First-principles data

According to HSE06 ΔSCF on r2SCAN+rVV10 geometries, an O atom (in C9H21O3Ti; bonded to C and Ti; one of 3 alike) of the adsorbed product of the step O-SiMe3* + Ti(OiPr)4 → O-Ti(OiPr)3* + SiMe3(OiPr) (earlier: SiMe3(NMe2) binds at O-H and loses NMe2 as HNMe2) on α-cristobalite SiO2(101) with 4.9 single silanols per nm² (coverage 0.61 per nm²) (remark: its lab check passed, but had no case like this; the product may have lower forms) has an O 1s BE (vs. E_vac of the adsorbate-free surface, one-point calibration to experiment) of 537.11 eV and an O 1s core-level shift with respect to the substrate line of -0.84 eV.